First-principles data

4H-SiC (space group P63mc), Co on Si's site, 4H polytype, charge -1, spin 2, on the hexagonal site of Si, about Cs symmetry, nucleus: C with 4 Si at 1.88 to 1.89 Å, 4.77 Å from the atom with the most spin, mean of 2 alike by HSE (remark: the ground state is unsure) -> A_iso(¹³C) 2.29 MHz, b(¹³C) (where A∥ = a + 2b) 0.48 MHz, local spin population from Voronoi analysis 0.013 electrons, s-orbital spin population in the atom's PAW sphere 0.002 electrons, p-orbital spin population in the atom's PAW sphere 0.006 electrons
C (space group Fd-3m), O on C's site next to a vacancy of C, charge -1, spin 3/2, about Cs symmetry, nucleus: C with 4 C at 1.54 to 1.55 Å, 6.1 Å from the atom with the most spin, mean of 2 alike by HSE (remark: the ground state is unsure) -> A_iso(¹³C) 10.4 MHz, b(¹³C) (where A∥ = a + 2b) 1.36 MHz, local spin population from Voronoi analysis 0.031 electrons, s-orbital spin population in the atom's PAW sphere 0.005 electrons, p-orbital spin population in the atom's PAW sphere 0.019 electrons